Formula & Symmetry & Functional & DOS at EF [per eV per atom] \\
\hline
Y2AgSi3 & Fmmm & r²SCAN & 0.25 \\
Hf4GaC2Sb & P-6m2 & r²SCAN & 0.34 \\
Sc6CoGa2 & P-62m & r²SCAN & 0.54 \\
Ni3RuB2 & C2/m & r²SCAN & 0.67 \\
Fe4CuZn5 & P4/mmm & r²SCAN & 0.40 \\
Ca2LaPt3 & Cmmm & r²SCAN & 0.34 \\
Ta14NbSn & Cmmm & r²SCAN & 1.12 \\
TiRh5As & P4/mmm & r²SCAN & 0.58 \\
ScGeTe3 & P2_1/m & r2SCAN+rVV10 & 0.48 \\
PtUSe4 & P2/m & r2SCAN+rVV10 & 0.41 \\
Sc2Hf6Zr & C2/m & r²SCAN & 0.82 \\
Ta4InGeC2 & P-6m2 & r²SCAN & 0.36 \\
La2PdIn3 & Pmm2 & r²SCAN & 0.56 \\
TaCo3 & I4/mmm & r²SCAN & 0.45 \\
Sc3Ag4Ge4 & Immm & r²SCAN & 0.26 \\
Sc12Ni5Sn & Immm & r²SCAN & 0.89 \\